{"formula": "ordered Ge0.25Si0.75", "sg": "P-4m2", "case": "neutral Si vacancy (V_Si) (site 5 of 5), 48-atom simulation cell, Si-rich chemical potentials", "xc": "r²SCAN", "formation energy [eV]": 2.91}
{"formula": "iron disilicide (FeSi2)", "sg": "Cmce", "case": "Si-site Li (Li_Si) (site 1 of 2), 1-in-16 replacement", "xc": "r²SCAN", "lattice constant a [Å]": 9.833, "lattice constant b [Å]": 7.749, "lattice constant c [Å]": 7.790, "mean distance from the doped site to its 9 nearest neighbours [Å]": 2.469, "change in volume per atom [%]": 1.199}
{"formula": "Ti3Se4", "sg": "P63/m", "case": "Nb substituting for Ti, 1 in 12", "xc": "GFN1-xTB (tight binding)", "density of states within about 0.4 eV of the Fermi level [states/eV per atom]": 2.732}
{"formula": "Pd3Ir2", "sg": "R-3m", "case": "(10-11)-oriented surface, 9.4-Å-thick slab", "xc": "MGGAC", "theoretical band gap [eV]": 0.00}
{"formula": "CuSr2O2Br", "sg": "R-3m", "case": "(11-20)-oriented surface, 4.0-Å-thick slab", "xc": "r2SCAN+SOC", "ionization potential [eV]": 3.33}
{"formula": "RbMgRhCl6", "sg": "P312", "case": "(11-20) surface, 12.5 Å film", "xc": "PBEsol", "electron affinity [eV]": 5.58}
{"formula": "β-lead dioxide", "sg": "P4_2/mnm", "case": "(110)-oriented surface, 14.1-Å-thick slab", "xc": "r²SCAN", "mean distance to the nearest neighbour [Å]": 2.140, "distance between the film's outermost nuclei [Å]": 13.52, "shortest distance between two atoms [Å]": 2.104}
{"formula": "SnAg2Pd3", "sg": "P2/m", "case": "(001)-oriented surface, 13.9-Å-thick slab", "xc": "PET-OMat-S (machine-learned potential)", "surface energy [J/m²]": 0.90}
{"formula": "CuNi", "sg": "R-3m", "case": "Ni-site Co (Co_Ni) (next to 3 Cu and 9 Ni), doped with 25% cobalt", "xc": "r²SCAN", "lattice constant a [Å]": 2.483, "lattice constant c [Å]": 49.26, "mean distance from the doped site to its 12 nearest neighbours [Å]": 2.492, "change in volume per atom [%]": 0.478}
{"formula": "NiBiTe", "sg": "P3m1", "case": "(11-20) surface, 8.0 Å film", "xc": "SG4", "remark": "doubtful: it includes the strain energy of another functional's geometry", "surface energy [J/m²]": 0.76}
{"formula": "Mg2GeSiN4", "sg": "Pmn2_1", "case": "(110)-oriented surface, 8.4-Å-thick slab", "xc": "PBEsol+D3(BJ)", "remark": "doubtful: it includes the strain energy of another functional's geometry", "surface energy [J/m²]": 2.15}
{"formula": "L12 Pd3Fe", "case": "Pd-site Bi (Bi_Pd), 1-in-24 replacement", "xc": "PET-OMat-S (machine-learned potential)", "substitution energy [eV]": 0.52}
{"formula": "TlAcSe2", "sg": "R-3m", "case": "(11-20)-oriented surface, 9.0-Å-thick slab", "xc": "PBEsol", "surface energy [J/m²]": 0.57}
{"formula": "Pd5Ni", "sg": "P4/mmm", "case": "(110) surface, 3.8 Å film", "xc": "EAM (force field)", "surface energy [J/m²]": 1.68}
{"formula": "AlB2N2P", "sg": "P3m1", "case": "P-site C (C_P) (3-fold site), doped with 25% carbon", "xc": "rVV10", "density of states within about 0.4 eV of the Fermi level [states/eV per atom]": 0.084}
{"formula": "Tm2Ba3O5Cl2", "sg": "I4/mmm", "case": "neutral Ba vacancy (V_Ba) (12-fold site), 24 atoms per supercell", "xc": "HSE06", "theoretical widest gap near the Fermi level [eV]": 4.891, "theoretical gap between filled and empty levels [eV]": 0.000, "net spin moment of the cell [μB]": 10, "largest spin moment on one atom [μB]": 1.980}
{"formula": "CuLaCa2", "sg": "P4mm", "xc": "vdW-DF3-opt1", "density of states within about 0.2 eV of the Fermi level [states/eV per atom]": 1.277, "mean Fermi velocity [10⁵ m/s]": 2.151}
{"formula": "HgTi", "case": "(101)-oriented slab, about 14 Å thick, with silver in place of the outermost mercury", "xc": "HSE06", "remark": "doubtful", "work function [eV]": 4.03}
{"formula": "In2Au4Sb", "sg": "R-3m", "case": "(11-20)-oriented surface, 7.2-Å-thick slab", "xc": "HSE12", "density of states within about 0.2 eV of the Fermi level [states/eV per atom]": 0.297}
{"formula": "Ta3Mo4", "sg": "R-3m", "xc": "PBEsol", "volume [Å³ per atom]": 16.2}
{"formula": "Ti3S5Te", "sg": "P3m1", "case": "neutral S vacancy (V_S) (site 5 of 5), 36-atom supercell, referenced to the pure elements", "xc": "HSE06+D3(BJ)", "remark": "doubtful: it includes the strain energy of another functional's geometry", "formation energy [eV]": 3.62}
{"formula": "Ti4Pd5Zn", "sg": "P4/mmm", "case": "neutral Ti vacancy (site 2 of 2), 40-atom cell", "xc": "WC", "density of states within about 0.4 eV of the Fermi level [states/eV per atom]": 1.008}
{"formula": "HfSc2N3", "sg": "P-3m1", "case": "neutral C interstitial (C_i), 24 atoms per supercell", "xc": "SCAN", "density of states within about 0.4 eV of the Fermi level [states/eV per atom]": 0.178}
{"formula": "Mn6Fe6Co2Ni", "sg": "Cm", "xc": "HISS", "remark": "doubtful: the cells may be in different spin or electronic states, so their differences needn't come from the stated change", "density of states within about 0.4 eV of the Fermi level [states/eV per atom]": 0.589}